1. AlB$_2$N$_2$P (space group I-4m2): HSE06 hybrid DFT calculated largest gap near E$_F$ 2.011 eV, calculated E$_{LUMO}$ − E$_{HOMO}$ 2.011 eV
2. Hf2ZrTiS8 (space group P3m1): r2SCAN-L calculated largest gap near E$_F$ 0.612 eV, calculated E$_{LUMO}$ − E$_{HOMO}$ 0.612 eV
3. Zn$_4$Se$_3$Te (space group I-42m): SevenNet-l3i5 (machine-learned potential) volume per atom 25 Å³/atom
4. Zr4Co (space group Ibam), (010) surface, 6.3 Å film: N12 work function 3.3 eV
5. D022 TaPd$_3$, Sc$_\text{Ta}$, 11.1% Sc: r2SCAN meta-GGA electronic density of states near the Fermi level (within about 0.4 eV) 0.361 states/eV per atom
6. SrRhSn (space group P4/nmm): DFT (PBEsol) elastic modulus C$_{33}$ 67.09 GPa, elastic modulus C$_{44}$ 22.88 GPa, Voigt-Reuss-Hill Poisson ratio ν$_{VRH}$ 0.270, longitudinal wave velocity of the polycrystalline aggregate 3.635 km/s, polycrystalline shear wave velocity 2.040 km/s, Debye temperature derived from elastic moduli 231.1 K
7. AgAuPdSn (11-20) surface (space group P3m1), 9.2 Å film: r2SCAN meta-GGA work function 4.5 eV
8. W$_6$Mo (100) surface (space group Fmmm), 7.9 Å film: mBEEF work function 4.3 eV
9. MgYHgTl (space group F-43m): SevenNet-0 (machine-learned potential) longitudinal wave velocity of the polycrystalline aggregate 2.689 km/s, polycrystalline shear wave velocity 1.033 km/s, Debye temperature derived from elastic moduli 120.2 K
10. Ge$_2$S$_3$Se (space group Cm), I$_\text{Se}$, 1 in 6: rVV10 (remark: doubtful: the moment doesn't fit the electron count, so bands are partly filled on this k-mesh) calculated largest gap near E$_F$ 0.842 eV, calculated E$_{LUMO}$ − E$_{HOMO}$ 0.000 eV
11. CuAlSSe (010) surface (space group Cc), 7.6 Å film: HSE06 hybrid DFT specific surface energy 0.5 J/m2
12. Rh4PtAl5 (space group P4/mmm), (110) surface, 6.2 Å film: BEEF-vdW (remark: doubtful: it includes the strain energy of another functional's geometry) specific surface energy 1.7 J/m2